Formula	Symmetry	System	Method	Remark	Result
Zr2Pt2S3Se5	Pm	-	MACE-MPA-0 (machine-learned potential)	doubtful: it includes the strain energy of another functional's geometry	energy of formation -0.85 eV/atom
N1 Zn1 Zr2 (11-20)	R-3m	thickness t = 8.1 Å	r2SCAN+SOC	doubtful: it includes the strain energy of another functional's geometry	surface energy 1.93 J/m2
Ag1 B1 Pd2	R3m	neutral Pd monovacancy (VPd) (site 2 of 2), 28-atom supercell	r²SCAN	-	density of states within about 0.4 eV of the Fermi level 0.223 states/eV per atom
Ni4 Zn1 (1 1 0)	I4/m	thickness t = 11.8 Å	r²SCAN	-	mean distance to the nearest neighbour 2.415 Å; distance between the film's outermost nuclei 10.74 Å; shortest distance between two atoms 2.353 Å
Sc4Ir2In	R-3m	neutral Sc vacancy (10-fold site), 49-atom cell	HISS	-	density of states within about 0.4 eV of the Fermi level 0.419 states/eV per atom
CoRu3Ni4Si4	Pm	-	PBEsol	-	longitudinal speed of sound in a polycrystal 6.643 km/s; transverse speed of sound in a polycrystal 3.305 km/s; elastic Debye temperature 489.2 K
Ag1 Ca3 Mg2	C2/m	neutral Mg monovacancy (VMg) (next to 2 Ag, 8 Ca and 4 Mg), 36-atom supercell	HSE06	-	density of states within about 0.4 eV of the Fermi level 0.672 states/eV per atom
Al4 Ir3 (0001)	R-3m	thickness t = 20.2 Å	LDA	-	density of states within about 0.2 eV of the Fermi level 0.438 states/eV per atom
Al1 Co1 Mo1 Ti1	F-43m	W incorporated on the Mo sublattice (WMo), 1 out of 8	PBEsol	-	density of states within about 0.4 eV of the Fermi level 1.206 states/eV per atom; spin polarisation near the Fermi level 0.12 %; net spin moment of the cell 20.57 μB; largest spin moment on one atom 1.248 μB
Cu3 Nb2 Ni1 Ti2	Pmm2	-	r2SCAN-L	-	calculated band gap 0.00 eV
Ti3Se	I-4	(110) surface, 14.2 Å film	r²SCAN	-	density of states within about 0.2 eV of the Fermi level 0.926 states/eV per atom
Ag2 Al1 Cu9 Ni3	Cm	-	PET-OMat-S (machine-learned potential)	-	bulk modulus 139 GPa
Al2 Cu9 Sr3	C2/m	Fe incorporated on the Cu sublattice (FeCu) (4-fold site), 1 out of 18	HSE06	-	substitution energy 0.51 eV
Ga1 In5 N5 Sb1	P3m1	neutral N monovacancy (VN) (site 2 of 5), 36-atom supercell, elemental reference states	PET-MAD-S 1.6 (machine-learned potential)	-	defect formation energy 1.44 eV
Ge1 Li2 S4 Sn1	Cm	Si incorporated on the Ge sublattice (SiGe), 1 out of 4	r²SCAN	-	lattice constant a 8.319 Å; lattice constant b 9.166 Å; lattice constant c 5.940 Å; mean distance from the doped site to its 4 nearest neighbours 2.136 Å; change in volume per atom -0.764 %
Ag4 Hg2 S3 Se1 Sn2 Te4	Cm	-	PBEsol	-	energy of mixing from Ag2HgSnSe2Te2 and Ag2HgSnS2Te2 in the Fmm2 structure -0.231 meV/atom
CsAcSSe	R3m	(11-20) surface, 6.7 Å film	PBEsol	-	ionization energy 3.89 eV
hexagonal perovskite Ba₅Ta₄O₁₅	-	Hf incorporated on the Ta sublattice (HfTa) (3-fold site), 1 out of 4	optB86b-vdW	-	net spin moment of the cell 1.001 μB; largest spin moment on one atom 0.250 μB
TiRhAl5	P4/mmm	neutral Al vacancy (12-fold site), 28-atom cell	r²SCAN	-	mean outward shift of the defect site's first shell of neighbours -0.022 Å; largest shift of a host atom 0.099 Å
In7GaP7Sb	Cm	neutral In interstitial, 32-atom cell, from the pure elements	SG4	doubtful: it includes the strain energy of another functional's geometry	defect formation energy 2.27 eV
Sn2HgBi2	P-1	(100) surface, 8.8 Å film	r2SCAN-L	doubtful	density of states within about 0.2 eV of the Fermi level 0.431 states/eV per atom
Pb2 Se1 Te1 (1 1 0)	Pmn2₁	thickness t = 12.6 Å	HSE06	-	surface energy 0.28 J/m2
Nb4 Ni1 Pt3	Fmm2	-	SG4	-	density of states within about 0.4 eV of the Fermi level 0.888 states/eV per atom
Mo3IrPt2	P2/m	(100) surface, 4.9 Å film	HSE06	-	calculated band gap 0.00 eV